According to r2SCAN molecular dynamics, one impact of a neutral 50 eV Ar atom on bare Si(100), with buckled dimers (p(2×2)) (incident along the normal, aimed at a point 0.1 Å from the highest Si atom, on a line that passes 0.10 Å from Si at the top and 1.82 Å from Si 1.4 Å below the top, slab at 0 K, depths below the host's highest atom, negative above it) (remark: one trajectory, not a mean) has a potential energy change at 379.3 fs of 16.62 eV.